Calculated properties

When a hydroxyl's O at interstitial H (charge +1) in amorphous InGaZnO4 (cooled at 3 K/ps) is calculated with LAK with a full core hole on r2SCAN geometries (remark: such values missed their lab check; a learned potential made the glass; most sites include a lasting rearrangement of the glass), the O K-edge absorption centroid shift relative to the same atom without the defect, averaged over 15 sites is 0.96 eV, the O K-edge absorption centroid shift relative to the same atom without the defect, minimum over 15 sites is 0.58 eV, the change in centroid energy of an atom's O K-edge absorption on introducing the defect, highest of 15 sites is 1.34 eV and the 1σ spread in the O K-edge centroid shift across 15 sites is 0.23 eV.